{"compound": "amorphous Ga-Zn oxide (Ga:Zn = 1:1)", "system": "O atom (neighbours Ga at 1.85 Å (which has 3 O), Ga at 1.87 Å (4 O), Zn at 1.94 Å (4 O); 2.4 Å from the defect) at an O vacancy with one H 3.2 Å away (charge 0; as H on metal; the missing O was bonded to 2 Ga and 1 Zn; the metals nearest to the vacant site are Ga at 1.6 Å, Zn at 1.7 Å, Zn at 2.6 Å, Ga at 3.1 Å and Ga at 3.2 Å)", "method": "LAK on r2SCAN geometries", "remark": "not checked against measurements; a learned potential made the glass; this form is never the stable one in HSE06", "isotropic ¹⁷O hyperfine coupling [MHz]": -20.8, "principal ¹⁷O hyperfine value (smallest in size) [MHz]": -12.8, "principal ¹⁷O hyperfine value (middle in size) [MHz]": -13.2, "principal ¹⁷O hyperfine value (largest in size) [MHz]": -36.3}
{"compound": "reduced-density amorphous InGaZnO4 (ρ = 5.53 g cm⁻³)", "system": "O atom (neighbours Ga at 1.84 Å (which has 3 O), Ga at 1.84 Å (4 O), Zn at 2.04 Å (5 O); 2.45 Å from the defect) at an O vacancy with one H 2.3 Å away (charge 0; as H on metal; the missing O was bonded to 1 Ga and 2 Zn; the metals nearest to the vacant site are Ga at 1.6 Å, Zn at 2.0 Å, Zn at 2.7 Å, Ga at 3.0 Å and Ga at 3.7 Å)", "method": "LAK on r2SCAN geometries", "remark": "not checked against measurements; a learned potential made the glass; the structure isn't a minimum in HSE06; it may ionize in a larger cell; this form is never the stable one in HSE06", "isotropic ¹⁷O hyperfine coupling [MHz]": -41.1, "principal ¹⁷O hyperfine value (smallest in size) [MHz]": -32.0, "principal ¹⁷O hyperfine value (middle in size) [MHz]": -32.2, "principal ¹⁷O hyperfine value (largest in size) [MHz]": -59.2}